With ωB97M-V/SMD//B3LYP-D4, we obtain for the second transition state for Si–N bond breaking in SiCN wet etching by aqueous F⁻ (cluster model Si(OH)3-NHCH3) (3 further explicit waters, etchant at 1 mol/L, associative path; at this point: H transfer) a Si-N Wiberg bond order (bond to the leaving group) of 0.55, an intrinsic atomic orbital charge on the central Si of 1.87 e and an intrinsic atomic orbital charge on the leaving N of -0.76 e. With ωB97M-V/SMD//B3LYP-D4, we obtain for the first intermediate in the aqueous cleavage of the Si-N bond of SiH(NH2)2-NHSiH3 (a cluster model of hydrogen-rich nitride or polysilazane) by H3PO4 (3 further explicit waters, etchant at 1 mol/L, associative path; at this point: adduct) a Si-N Wiberg bond order (bond to the leaving group) of 0.78, an intrinsic atomic orbital charge on the central Si of 1.50 e, an intrinsic atomic orbital charge on the leaving N of -1.18 e and a Si-O Wiberg bond order (new bond) of 0.47. Calculations on the fourth transition state in the aqueous cleavage of the Si-N bond of SiF3-N(SiH3)2 (a cluster model of silicon nitride) by HO2⁻ (keeping its O-O bond) (3 further explicit waters, etchant at 1 mol/L, associative path; at this point: Si-N breaks) with ωB97M-V/SMD//B3LYP-D4 yield a Si-N Wiberg bond order (bond to the leaving group) of 0.16, an intrinsic atomic orbital charge on the central Si of 1.95 e and an intrinsic atomic orbital charge on the leaving N of -1.13 e. Calculations on the first intermediate in the aqueous cleavage of the Si-N bond of Si(NH2)2F-NHSiH3 (a cluster model of silicon nitride) by acid hydrolysis with H3O⁺ (no further explicit waters, etchant at 1 mol/L, associative path; at this point: adduct) with ωB97M-V/SMD//B3LYP-D4 yield a Si-N Wiberg bond order (bond to the leaving group) of 0.81, an intrinsic atomic orbital charge on the central Si of 1.86 e, an intrinsic atomic orbital charge on the leaving N of -1.19 e and a Si-O Wiberg bond order (new bond) of 0.74. Calculations on the fourth transition state in the aqueous cleavage of the Si-N bond of Si(NH2)3-NH2 (a cluster model of silicon nitride) by H3PO4 (3 further explicit waters, etchant at 1 mol/L, associative path; at this point: Si-N breaks) with ωB97M-V/SMD//B3LYP-D4 yield a Si-N Wiberg bond order (bond to the leaving group) of 0.08, an intrinsic atomic orbital charge on the central Si of 1.77 e and an intrinsic atomic orbital charge on the leaving N of -0.85 e. Calculations on intermediate 2 of the aqueous Si(NH2)3-NH2 + H2PO4⁻ reaction (silicon nitride cluster model, Si–N cleavage) (3 further explicit waters, etchant at 1 mol/L, associative path; at this point: adduct) with ωB97M-V/SMD//B3LYP-D4 yield a Si-N Wiberg bond order (bond to the leaving group) of 0.37, an intrinsic atomic orbital charge on the central Si of 1.72 e, an intrinsic atomic orbital charge on the leaving N of -0.77 e and a Si-O Wiberg bond order (new bond) of 0.53. Calculations on the second intermediate in the aqueous cleavage of the Si-N bond of SiF3-NHSiH3 (a cluster model of silicon nitride) by OH⁻ with N(CH3)4⁺ (3 further explicit waters, etchant at 1 mol/L, its parts already together, associative path; at this point: adduct) with ωB97M-V/SMD//B3LYP-D4 yield a Si-N Wiberg bond order (bond to the leaving group) of 0.43, an intrinsic atomic orbital charge on the central Si of 1.98 e, an intrinsic atomic orbital charge on the leaving N of -0.95 e and a Si-O Wiberg bond order (new bond) of 0.83. Calculations on the first transition state in the aqueous cleavage of the Si-N bond of Si(OH)3-NHBH2 (a cluster model of SiBN) by acid hydrolysis with H3O⁺ (3 further explicit waters, etchant at 1 mol/L, associative path; at this point: Si-O forms) with ωB97M-V/SMD//B3LYP-D4 yield a Si-N Wiberg bond order (bond to the leaving group) of 0.50, an intrinsic atomic orbital charge on the central Si of 1.93 e, an intrinsic atomic orbital charge on the leaving N of -0.86 e and a Si-O Wiberg bond order (forming bond) of 0.06.